Calculated properties

Ag3TaSSe3 (R3m) / DFT-PBEsol / formation energy per atom: -0.41 eV atom⁻¹